According to r²SCANh, trigonal GaAl<sub>2</sub>Sb<sub>3</sub> in P3m1, no. 156 (P3m1 configuration, 17% heteroatomic pairs) (remark: doubtful: it includes the strain energy of another functional's geometry) has a ΔE relative to the P63mc configuration of -0.864 meV per atom.